Crystal  System  Theory  Remark  ²⁹Si isotropic hyperfine coupling constant [MHz]  Anisotropic ²⁹Si hyperfine constant b (A∥ = a + 2b) [MHz]
Si  C-In pair (C_{i}–In_{Si}), charge 0, spin 1/2, about Cs symmetry, nucleus: Si with 1 C at 1.81 Å and 3 Si at 2.33 to 2.39 Å, 1.81 Å from the atom with the most spin  DFT-HSE06  sensitive to the k-mesh; rough, as it's sensitive to the k-mesh; the isotropic part lacks core polarization  29.2  1.07